{"formula": "InAl2P2N", "sg": "Imm2", "xc": "r2SCAN meta-GGA", "remark": "without LO-TO splitting", "highest phonon wavenumber at q = 0 (without LO–TO splitting) [cm^-1]": 723}
{"formula": "ordered SnSe0.8Te0.2", "sg": "R-3m", "case": "fixed Pb5Se4Te cell", "xc": "PET-MAD-S 1.6 (machine-learned potential)", "remark": "without LO-TO splitting", "highest phonon wavenumber at q = 0 (without LO–TO splitting) [cm^-1]": 155}
{"formula": "WMoSiGe3", "sg": "Cm", "case": "+1% uniaxial strain along [100], other dimensions held", "xc": "MACE-MPA-0 (machine-learned potential)", "remark": "without LO-TO splitting", "highest phonon wavenumber at q = 0 (without LO–TO splitting) [cm^-1]": 305}
{"formula": "ordered AlSCl0.5Br0.5", "sg": "Cm", "xc": "HSE06+D3", "remark": "without LO-TO splitting", "highest phonon wavenumber at q = 0 (without LO–TO splitting) [cm^-1]": 572}
{"formula": "Y5LuN6", "sg": "C2/m", "xc": "DFT (PBEsol)", "remark": "without LO-TO splitting", "highest phonon wavenumber at q = 0 (without LO–TO splitting) [cm^-1]": 563}
{"formula": "NiAg2", "sg": "I4/mmm", "xc": "DFT (PBEsol)", "remark": "without LO-TO splitting", "highest phonon wavenumber at q = 0 (without LO–TO splitting) [cm^-1]": 219}
{"formula": "Hf3ZrTi2N6", "sg": "P-6m2", "xc": "DFT (PBEsol)", "remark": "without LO-TO splitting", "highest phonon wavenumber at q = 0 (without LO–TO splitting) [cm^-1]": 674}
{"formula": "PtPd2Ga", "sg": "P4/mmm", "xc": "HSE06 hybrid DFT", "remark": "without LO-TO splitting", "highest phonon wavenumber at q = 0 (without LO–TO splitting) [cm^-1]": 220}
{"formula": "InMnGaF6", "sg": "P312", "case": "+3% biaxial strain parallel to (0001)", "xc": "r2SCAN meta-GGA", "remark": "without LO-TO splitting", "highest phonon wavenumber at q = 0 (without LO–TO splitting) [cm^-1]": 499}
{"formula": "Na2Hf2O5", "sg": "C2/m", "xc": "r2SCAN meta-GGA", "remark": "without LO-TO splitting", "highest phonon wavenumber at q = 0 (without LO–TO splitting) [cm^-1]": 815}
{"formula": "TiV2Sb", "sg": "Ama2", "xc": "PET-OMat-S (machine-learned potential)", "remark": "without LO-TO splitting", "highest phonon wavenumber at q = 0 (without LO–TO splitting) [cm^-1]": 287}
{"formula": "AgAlSiSe4", "sg": "I-4", "case": "ε_[001] = +2%, uniaxial", "xc": "DFT (PBEsol)", "remark": "without LO-TO splitting", "highest phonon wavenumber at q = 0 (without LO–TO splitting) [cm^-1]": 416}
{"formula": "rutile-type ruthenium dioxide", "xc": "SevenNet-l3i5 (machine-learned potential)", "remark": "without LO-TO splitting", "highest phonon wavenumber at q = 0 (without LO–TO splitting) [cm^-1]": 566, "measured": "highest zone-centre phonon 716 cm⁻¹ (rutile, single crystal, B2g, highest of Raman-active modes only, Raman scattering)"}
{"formula": "A15 Ti3Ir", "case": "+2.4% biaxial strain parallel to (001)", "xc": "r2SCAN meta-GGA", "remark": "without LO-TO splitting", "highest phonon wavenumber at q = 0 (without LO–TO splitting) [cm^-1]": 340}
{"formula": "PtCl3I", "sg": "C2/m", "case": "+2.4% biaxial strain in the (001) plane", "xc": "r2SCAN+D3(BJ)", "remark": "doubtful: this method may have relaxed the cell to another structure than the given one; without LO-TO splitting", "highest phonon wavenumber at q = 0 (without LO–TO splitting) [cm^-1]": 331}
{"formula": "CdBePH", "sg": "P3m1", "xc": "PET-OMAD-S (machine-learned potential)", "remark": "without LO-TO splitting", "highest phonon wavenumber at q = 0 (without LO–TO splitting) [cm^-1]": 1323}
{"formula": "Mg3BeTe4", "sg": "P-43m", "xc": "DFT (PBEsol)", "remark": "without LO-TO splitting", "highest phonon wavenumber at q = 0 (without LO–TO splitting) [cm^-1]": 408}
{"formula": "CoGaGe", "sg": "F-43m", "xc": "HSE06 hybrid DFT", "remark": "without LO-TO splitting", "highest phonon wavenumber at q = 0 (without LO–TO splitting) [cm^-1]": 232}
{"formula": "MgNiO2", "sg": "I41/amd", "case": "+1% biaxial strain parallel to (001)", "xc": "DFT (PBEsol)", "remark": "not the ground state; without LO-TO splitting", "highest phonon wavenumber at q = 0 (without LO–TO splitting) [cm^-1]": 485}
{"formula": "Ni2AuIn", "sg": "P4/mmm", "xc": "DFT-LDA", "remark": "without LO-TO splitting", "highest phonon wavenumber at q = 0 (without LO–TO splitting) [cm^-1]": 236}
{"formula": "ordered In0.75Ga0.25Te0.25S0.75", "sg": "Pm", "xc": "PET-MAD-S 1.6 (machine-learned potential)", "remark": "without LO-TO splitting", "highest phonon wavenumber at q = 0 (without LO–TO splitting) [cm^-1]": 335}
{"formula": "Ba3In3Ge2SbO14", "sg": "P321", "xc": "r2SCAN meta-GGA", "remark": "without LO-TO splitting", "highest phonon wavenumber at q = 0 (without LO–TO splitting) [cm^-1]": 798}
{"formula": "Zr4TiHfN6", "sg": "P3m1", "xc": "DFT (PBEsol)", "remark": "without LO-TO splitting", "highest phonon wavenumber at q = 0 (without LO–TO splitting) [cm^-1]": 544}
{"formula": "potassium yttrium tetrafluoride (KYF4)", "sg": "P4/mmm", "xc": "DFT (PBEsol)", "remark": "without LO-TO splitting", "highest phonon wavenumber at q = 0 (without LO–TO splitting) [cm^-1]": 410}
{"formula": "Rb2ZnO2", "sg": "I4/mmm", "xc": "DFT (PBEsol)", "remark": "without LO-TO splitting", "highest phonon wavenumber at q = 0 (without LO–TO splitting) [cm^-1]": 763}
{"formula": "WV2C2", "sg": "R-3m", "xc": "r2SCAN meta-GGA", "remark": "without LO-TO splitting", "highest phonon wavenumber at q = 0 (without LO–TO splitting) [cm^-1]": 634}
{"formula": "VNi3Se4", "sg": "P-43m", "xc": "HSE06 hybrid DFT", "remark": "doubtful: the run may have ended in a false, metastable or unconverged electronic or spin state; without LO-TO splitting", "highest phonon wavenumber at q = 0 (without LO–TO splitting) [cm^-1]": 370}
{"formula": "Rh2CuTi3", "sg": "Cmmm", "case": "on the lattice of Rh2CuAl3", "xc": "DFT (PBEsol)", "remark": "without LO-TO splitting", "highest phonon wavenumber at q = 0 (without LO–TO splitting) [cm^-1]": 315}
{"formula": "Na2SbInTe4", "sg": "P2/m", "xc": "DFT (PBEsol)", "remark": "without LO-TO splitting", "highest phonon wavenumber at q = 0 (without LO–TO splitting) [cm^-1]": 170}
{"formula": "ScTaN2O", "sg": "Pmc21", "xc": "MACE-MPA-0 (machine-learned potential)", "remark": "without LO-TO splitting", "highest phonon wavenumber at q = 0 (without LO–TO splitting) [cm^-1]": 851}
{"formula": "CuSc2O", "sg": "R3m", "xc": "r2SCAN meta-GGA", "remark": "without LO-TO splitting", "highest phonon wavenumber at q = 0 (without LO–TO splitting) [cm^-1]": 361}
{"formula": "Au4Co3", "sg": "I4/mmm", "xc": "SevenNet-l3i5 (machine-learned potential)", "remark": "without LO-TO splitting", "highest phonon wavenumber at q = 0 (without LO–TO splitting) [cm^-1]": 203}